{"compound": "a-InGaO (In:Ga = 1:5)", "system": "O atom (bonded to 1 In and 2 Ga; 3.42 Å from the defect) at interstitial H (charge +1; as a hydroxyl; nearest metals Ga at 2.4 Å, Ga at 2.5 Å, Ga at 2.7 Å, Ga at 2.7 Å and In at 3.5 Å)", "method": "HSE06 on r²SCAN geometries", "remark": "such values missed their lab check; a learned potential made the glass; includes a lasting rearrangement of the glass", "C_Q(¹⁷O) [MHz]": 5.10}
{"compound": "amorphous In-Ga-Zn oxide (In:Ga:Zn = 1:2:1)", "system": "O atom (bonded to 2 In, 1 Ga and 1 Zn; 2.73 Å from the defect) at an O vacancy (charge 0; the missing O was bonded to 1 In and 2 Ga; nearest metals Ga at 1.5 Å, Ga at 1.6 Å, In at 2.3 Å, Zn at 2.9 Å and Zn at 2.9 Å)", "method": "LAK on r²SCAN geometries", "remark": "such values missed their lab check; a learned potential made the glass", "C_Q(¹⁷O) [MHz]": 2.40}
{"compound": "amorphous phase of In-Ga-Zn-O with 2:1:1 cation stoichiometry", "system": "O atom (bonded to 2 In and 2 Zn; 2.61 Å from the defect) at an O vacancy with one H 2.1 Å away (charge -1; as H on metal; the missing O was bonded to 2 Ga and 1 Zn; the metals nearest to the vacant site are Ga at 1.6 Å, Zn at 1.9 Å, Ga at 1.9 Å, Ga at 2.7 Å and Zn at 3.4 Å)", "method": "r2SCAN", "remark": "such values missed their lab check; a learned potential made the glass; it may ionize in a larger cell; metals trap two of the electrons, and in HSE06 such forms are almost never as stable as charge +1", "C_Q(¹⁷O) [MHz]": 1.82, "electric field gradient asymmetry parameter": 0.32}
{"compound": "amorphous phase of In-Ga-Zn-O with 1:1:4 cation stoichiometry", "system": "O atom (bonded to 1 Ga and 2 Zn; 3.40 Å from the defect) at interstitial H (charge +1; as a hydroxyl; nearest metals Zn at 2.4 Å, Zn at 2.5 Å, Zn at 2.5 Å, Zn at 2.7 Å and In at 3.2 Å)", "method": "r2SCAN", "remark": "such values missed their lab check; a learned potential made the glass; the sign means little, as η is near 1", "C_Q(¹⁷O) [MHz]": 5.71, "electric field gradient asymmetry parameter": 0.91}
{"compound": "amorphous phase of In-Ga-Zn-O with 4:1:1 cation stoichiometry", "system": "O atom (bonded to 2 In and 1 Zn at 1.96 to 2.05 Å), undefected host, quenched structure no. 5", "method": "r²SCAN with semicore states", "remark": "such values missed their lab check; a learned potential made the glass", "C_Q(¹⁷O) [MHz]": 4.71}
{"compound": "amorphous In-Ga-Zn oxide (In:Ga:Zn = 2:1:3)", "system": "O atom (bonded to 2 In and 2 Zn; 3.33 Å from the defect) at interstitial H (charge +1; as a hydroxyl; nearest metals Ga at 2.4 Å, In at 2.5 Å, Zn at 2.6 Å, Zn at 2.7 Å and In at 3.2 Å)", "method": "LAK on r²SCAN geometries", "remark": "such values missed their lab check; a learned potential made the glass; includes a lasting rearrangement of the glass", "C_Q(¹⁷O) [MHz]": 1.39}
{"compound": "amorphous phase of In-Ga-Zn-O with 3:1:1 cation stoichiometry", "system": "O atom (bonded to 4 In; 2.90 Å from the defect) at interstitial H (charge -1; as H on metal; nearest metals In at 1.8 Å, In at 2.3 Å, In at 2.7 Å, In at 3.0 Å and Ga at 3.2 Å)", "method": "LAK on r²SCAN geometries", "remark": "such values missed their lab check; a learned potential made the glass; usually not the lowest form at this charge", "C_Q(¹⁷O) [MHz]": 2.71}
{"compound": "amorphous phase of In-Ga-Zn-O with 3:2:1 cation stoichiometry", "system": "O atom (bonded to 3 In and 1 Ga; 2.95 Å from the defect) at an O vacancy holding two H (charge 0; as two H on metals; the missing O was bonded to 2 In and 1 Ga; nearest metals Ga at 2.0 Å, In at 2.0 Å, In at 2.2 Å, Ga at 3.2 Å and Ga at 3.4 Å)", "method": "LAK on r²SCAN geometries", "remark": "such values missed their lab check; a learned potential made the glass", "C_Q(¹⁷O) [MHz]": 3.13}
{"compound": "amorphous Ga-Zn oxide (Ga:Zn = 1:1)", "system": "O atom (bonded to 1 Ga and 3 Zn at 1.90 to 2.03 Å), defect-free, quenched sample 7", "method": "r²SCAN with semicore states", "remark": "such values missed their lab check; a learned potential made the glass", "C_Q(¹⁷O) [MHz]": -2.60}
{"compound": "a-InGaO (In:Ga = 3:1)", "system": "O atom (bonded to 3 In and 1 Ga; 2.96 Å from the defect) at an O vacancy holding one H (charge +1; as H on metal; the missing O was bonded to 4 In; nearest metals In at 2.0 Å, In at 2.2 Å, In at 2.4 Å, In at 2.6 Å and In at 3.3 Å)", "method": "HSE06 on r²SCAN geometries", "remark": "such values missed their lab check; a learned potential made the glass", "C_Q(¹⁷O) [MHz]": -1.50}
{"compound": "a-GaZnO (Ga:Zn = 1:2)", "system": "O atom (bonded to 2 Ga and 1 Zn; 3.29 Å from the defect) at interstitial H (charge +1; as a hydroxyl; nearest metals Ga at 2.5 Å, Zn at 2.5 Å, Zn at 2.8 Å, Ga at 3.0 Å and Zn at 3.3 Å)", "method": "r2SCAN", "remark": "such values missed their lab check; a learned potential made the glass; includes a lasting rearrangement of the glass", "C_Q(¹⁷O) [MHz]": 4.97, "electric field gradient asymmetry parameter": 0.56}
{"compound": "amorphous In-Zn oxide (In:Zn = 1:3)", "system": "O atom (bonded to 4 Zn; 3.04 Å from the defect) at interstitial H (charge -1; as H on metal; nearest metals Zn at 1.6 Å, Zn at 1.9 Å, In at 2.2 Å, Zn at 3.0 Å and Zn at 3.1 Å)", "method": "LAK on r²SCAN geometries", "remark": "such values missed their lab check; a learned potential made the glass; usually not the lowest form at this charge", "C_Q(¹⁷O) [MHz]": 2.14}
{"compound": "InGaZnO₄ (amorphous, low density, 5.53 g/cm³)", "system": "O atom (bonded to 1 In, 1 Ga and 1 Zn; 3.36 Å from the defect) at an O vacancy with one H 4.3 Å away (charge +1; as H on metal; the missing O was bonded to 3 Ga and 1 Zn; the metals nearest to the vacant site are Ga at 2.1 Å, Zn at 2.2 Å, Ga at 2.4 Å, Ga at 2.5 Å and Ga at 3.1 Å)", "method": "r2SCAN", "remark": "such values missed their lab check; a learned potential made the glass; the structure isn't a minimum in HSE06", "C_Q(¹⁷O) [MHz]": 4.03, "electric field gradient asymmetry parameter": 0.09}
{"compound": "amorphous Ga-Zn oxide (Ga:Zn = 1:5)", "system": "O atom (bonded to 4 Zn; 3.72 Å from the defect) at an O vacancy holding one H (charge -1; as H on metal; the missing O was bonded to 1 Ga and 3 Zn; nearest metals Ga at 1.7 Å, Zn at 1.8 Å, Zn at 2.3 Å, Zn at 2.6 Å and Zn at 3.1 Å)", "method": "HSE06 on r²SCAN geometries", "remark": "such values missed their lab check; a learned potential made the glass; it may ionize in a larger cell; metals trap two of the electrons, and in HSE06 such forms are almost never as stable as charge +1", "C_Q(¹⁷O) [MHz]": 3.71}
{"compound": "amorphous In-Ga-Zn oxide (In:Ga:Zn = 2:3:1)", "system": "O atom (bonded to 2 In and 1 Ga; 2.18 Å from the defect) at interstitial H (charge +1; as a hydroxyl; nearest metals Ga at 2.4 Å, Ga at 2.5 Å, Ga at 2.9 Å, Ga at 2.9 Å and In at 3.4 Å)", "method": "r2SCAN", "remark": "such values missed their lab check; a learned potential made the glass", "C_Q(¹⁷O) [MHz]": 3.50, "electric field gradient asymmetry parameter": 0.81}
{"compound": "a-InZnO (In:Zn = 1:5)", "system": "O atom (bonded to 1 In and 3 Zn; 2.52 Å from the defect) at interstitial H (charge -1; as a hydroxyl; nearest metals Zn at 2.4 Å, Zn at 2.4 Å, In at 2.6 Å, Zn at 2.7 Å and In at 2.9 Å)", "method": "HSE06 on r²SCAN geometries", "remark": "such values missed their lab check; a learned potential made the glass; it may ionize in a larger cell; metals trap two of the electrons, and in HSE06 such forms are almost never as stable as charge +1", "C_Q(¹⁷O) [MHz]": 4.13}
{"compound": "amorphous phase of In-Ga-Zn-O with 1:4:1 cation stoichiometry", "system": "O atom (bonded to 3 Ga at 1.87 to 1.98 Å), undefected host, quenched structure no. 4", "method": "r²SCAN with semicore states", "remark": "such values missed their lab check; a learned potential made the glass", "C_Q(¹⁷O) [MHz]": 5.88}
{"compound": "amorphous In₂O₃", "system": "O atom (bonded to 3 In; 3.85 Å from the defect) at an O vacancy holding one H (charge -1; as H on metal; the missing O was bonded to 3 In; nearest metals In at 1.7 Å, In at 1.9 Å, In at 2.2 Å, In at 3.3 Å and In at 3.7 Å)", "method": "LAK on r²SCAN geometries", "remark": "such values missed their lab check; a learned potential made the glass; the structure isn't a minimum in HSE06; it may ionize in a larger cell; metals trap two of the electrons, and in HSE06 such forms are almost never as stable as charge +1", "C_Q(¹⁷O) [MHz]": 4.24}
{"compound": "a-InGaO (In:Ga = 2:1)", "system": "O atom (bonded to 1 In and 2 Ga; 2.31 Å from the defect) at an O vacancy (charge +2; the missing O was bonded to 3 In and 1 Ga; nearest metals In at 2.4 Å, Ga at 2.5 Å, In at 2.5 Å, In at 2.6 Å and Ga at 3.3 Å)", "method": "HSE06 on r²SCAN geometries", "remark": "such values missed their lab check; a learned potential made the glass; includes a lasting rearrangement of the glass; the sign means little, as η is near 1", "C_Q(¹⁷O) [MHz]": 4.08}
{"compound": "a-InZnO (In:Zn = 2:1)", "system": "O atom (bonded to 3 In and 2 Zn; 3.07 Å from the defect) at an O vacancy (charge +2; the missing O was bonded to 4 In and 1 Zn; nearest metals In at 2.3 Å, In at 2.3 Å, Zn at 2.4 Å, In at 2.4 Å and In at 2.5 Å)", "method": "HSE06 on r²SCAN geometries", "remark": "such values missed their lab check; a learned potential made the glass", "C_Q(¹⁷O) [MHz]": -1.68}
{"compound": "amorphous phase of In-Ga-Zn-O with 1:1:2 cation stoichiometry", "system": "O atom (bonded to 1 In and 2 Ga; 2.87 Å from the defect) at interstitial H (charge +1; as a hydroxyl; nearest metals In at 2.7 Å, In at 2.8 Å, Zn at 2.9 Å, Zn at 2.9 Å and Ga at 3.1 Å)", "method": "LAK on r²SCAN geometries", "remark": "such values missed their lab check; a learned potential made the glass", "C_Q(¹⁷O) [MHz]": 5.84}
{"compound": "a-InGaO (In:Ga = 1:2)", "system": "O atom (bonded to 2 In and 2 Ga; 3.19 Å from the defect) at an O vacancy (charge +2; the missing O was bonded to 2 In and 1 Ga; nearest metals Ga at 2.2 Å, In at 2.5 Å, Ga at 2.5 Å, In at 2.9 Å and In at 3.5 Å)", "method": "LAK on r²SCAN geometries", "remark": "such values missed their lab check; a learned potential made the glass", "C_Q(¹⁷O) [MHz]": -2.78}
{"compound": "a-InZnO (In:Zn = 5:1)", "system": "O atom (bonded to 4 In; 2.87 Å from the defect) at an O vacancy holding one H (charge +1; as H on metal; the missing O was bonded to 1 In and 2 Zn; nearest metals Zn at 1.8 Å, Zn at 1.9 Å, In at 2.0 Å, In at 3.2 Å and In at 3.7 Å)", "method": "HSE06 on r²SCAN geometries", "remark": "such values missed their lab check; a learned potential made the glass", "C_Q(¹⁷O) [MHz]": 2.29}
{"compound": "a-GaZnO (Ga:Zn = 5:1)", "system": "O atom (bonded to 3 Ga at 1.84 to 1.86 Å) (the higher in coupling of 2 such), undefected host, quenched structure no. 6", "method": "LAK on r²SCAN geometries", "remark": "such values missed their lab check; a learned potential made the glass", "C_Q(¹⁷O) [MHz]": 5.74}
{"compound": "amorphous phase of In-Ga-Zn-O with 1:3:6 cation stoichiometry", "system": "O atom (neighbours Zn at 1.86 Å (which has 3 O), Ga at 1.86 Å (4 O), Zn at 1.95 Å (4 O); 2.97 Å from the defect) at an O vacancy holding one H (charge +1; as H on metal; the missing O was bonded to 4 Zn; nearest metals Zn at 1.8 Å, Zn at 2.1 Å, Zn at 2.7 Å, Zn at 2.8 Å and Ga at 3.5 Å)", "method": "LAK on r²SCAN geometries", "remark": "such values missed their lab check; a learned potential made the glass", "C_Q(¹⁷O) [MHz]": 4.08, "electric field gradient asymmetry parameter": 0.12}
{"compound": "amorphous phase of In-Ga-Zn-O with 5:1:6 cation stoichiometry", "system": "O atom (bonded to 3 In and 1 Zn; 3.21 Å from the defect) at an O vacancy (charge +2; the missing O was bonded to 1 In and 3 Zn; nearest metals Zn at 2.2 Å, In at 2.3 Å, Zn at 2.3 Å, Zn at 2.9 Å and Zn at 3.7 Å)", "method": "LAK on r²SCAN geometries", "remark": "such values missed their lab check; a learned potential made the glass; includes a lasting rearrangement of the glass", "C_Q(¹⁷O) [MHz]": -1.20}
{"compound": "amorphous Ga2O3", "system": "O atom (bonded to 3 Ga; 2.39 Å from the defect) at an O vacancy (charge +2; the missing O was bonded to 3 Ga; nearest metals Ga at 1.9 Å, Ga at 2.2 Å, Ga at 2.9 Å, Ga at 3.0 Å and Ga at 3.2 Å)", "method": "LAK on r²SCAN geometries", "remark": "such values missed their lab check; a learned potential made the glass; includes a lasting rearrangement of the glass", "C_Q(¹⁷O) [MHz]": 6.43}
{"compound": "amorphous In-Zn oxide (In:Zn = 1:2)", "system": "O atom (bonded to 2 In and 2 Zn at 2.03 to 2.24 Å), defect-free, quenched sample 5", "method": "LAK on r²SCAN geometries", "remark": "such values missed their lab check; a learned potential made the glass", "C_Q(¹⁷O) [MHz]": 3.93}
{"compound": "a-GaZnO (Ga:Zn = 2:1)", "system": "O atom (bonded to 1 Ga and 2 Zn; to 2 Ga and 2 Zn without the defect; 3.55 Å from the defect) at interstitial H (charge -1; as a hydroxyl; nearest metals Zn at 2.3 Å, Ga at 2.4 Å, Zn at 2.9 Å, Ga at 2.9 Å and Ga at 3.1 Å)", "method": "r2SCAN", "remark": "such values missed their lab check; a learned potential made the glass; metals trap two of the electrons; includes a lasting rearrangement of the glass", "C_Q(¹⁷O) [MHz]": -4.14, "electric field gradient asymmetry parameter": 0.70}
{"compound": "a-InGaO (In:Ga = 1:1)", "system": "O atom (bonded to 1 In and 2 Ga; to 2 In and 2 Ga without the defect; 2.51 Å from the defect) at an O vacancy (charge +2; the missing O was bonded to 3 In and 1 Ga; nearest metals In at 2.3 Å, Ga at 2.4 Å, In at 2.6 Å, In at 2.8 Å and In at 3.8 Å)", "method": "HSE06 on r²SCAN geometries", "remark": "such values missed their lab check; a learned potential made the glass", "C_Q(¹⁷O) [MHz]": 3.96}
{"compound": "amorphous phase of In-Ga-Zn-O with 2:1:2 cation stoichiometry", "system": "O atom (bonded to 1 In, 1 Ga and 2 Zn; 2.92 Å from the defect) at an O vacancy holding one H (charge -1; as H on metal; the missing O was bonded to 3 In and 1 Zn; nearest metals In at 1.8 Å, In at 2.2 Å, Zn at 2.2 Å, In at 2.3 Å and Zn at 3.7 Å)", "method": "r2SCAN", "remark": "such values missed their lab check; a learned potential made the glass; it may ionize in a larger cell; metals trap two of the electrons, and in HSE06 such forms are almost never as stable as charge +1", "C_Q(¹⁷O) [MHz]": -2.91, "electric field gradient asymmetry parameter": 0.47}